{"compound": "Cu2Zn0.5Fe0.5GeSe4", "space_group": "I-42m", "system": "substitutionally disordered alloy", "method": "r2SCAN", "mixing energy per atom (ΔE_mix) [meV atom⁻¹]": -0.3, "interaction parameter Ω [eV per shared site]": -0.011, "total spin moment per atom [μ_B/atom]": 0.00, "density [g cm⁻³]": 5.51, "deviation from Vegard's law, (V − V_Vegard)/V_Vegard [%]": -0.1}